DFT results

## Li3CuNb4O12 [P1, No. 1]
r²SCAN results
static dielectric constant κ: 42.5

## CdZnTe2 [I-42d]
r2SCAN+rVV10 results
static dielectric constant κ: 10.5

## beta-PbTeO3
r2SCANh results
static dielectric constant κ: 23.4

## theta-Al2O3 [C2/m, No. 12]
r²SCAN results
static dielectric constant κ: 8.3
observed: Al2O3 (amorphous): static permittivity 9.8 (ac value)

## La2MgTiO6 [P21/c, No. 14]
r²SCAN results
static dielectric constant κ: 31.8
observed: static permittivity 29 (ceramic, microwave frequency)

## La2Si3O9 [P-1]
r2SCAN0 results
static dielectric constant κ: 7.9

## NiGa2O4 [Imma]
r2SCAN+U, with HSE06's ε∞ results
static dielectric constant κ: 9.9

## Ba2ZnO2I2 [C2/m]
HSEsol results
static dielectric constant κ: 11.2

## BaBi2Nb2O9 [Cmc21, No. 36]
HSEsol results
static dielectric constant κ: 68.3
observed: BaBi2Nb2O9 (orthorhombic): static permittivity 280 (ceramic, 298 K, approximate)

## SnSi2O6 [C2/c, No. 15]
r²SCAN results
static dielectric constant κ: 6.7

## Sr4V4O11 [C2, No. 5]
r2SCAN, with HSE06's ε∞ results
static dielectric constant κ: 17.1

## BaCrF5 [P212121, No. 19]
r2SCAN, with HSE06's ε∞ results
static dielectric constant κ: 8.3

## pyrochlore Lu2Sn2O7
r2SCANh results
static dielectric constant κ: 20.1

## Zr3TiO8 [I-42m, No. 121]
r2SCANh results
static dielectric constant κ: 36.7

## ZnWN2 [P63mc]
r2SCANh results
static dielectric constant κ: 18.3

## hexagonal InGaO3 [P63/mmc, No. 194]
r2SCANh results
static dielectric constant κ: 11.4